First-principles data

monoclinic HfO2 [P21/c], vacancy–Sr defect pair (V_O–Sr_Hf) / HSE (remark: the host may rearrange around Sr_Hf–v_O(+2); a lower state of Sr_Hf–v_O(+2) may be missing) / metastable (+2/+1) CTL above the VBM 1.06 eV / metastable (+2/+1) CTL below the CBM 4.62 eV
baddeleyite (ZrO2), C atom occupying an O lattice site / PBE0 / metastable (+3/+2) CTL above the VBM 3.44 eV / metastable (+2/+1) CTL above the VBM 3.27 eV / metastable (+1/0) CTL above the VBM 3.40 eV / metastable acceptor ionization energy (0/-1) 3.43 eV / metastable (-1/-2) CTL above the VBM 3.15 eV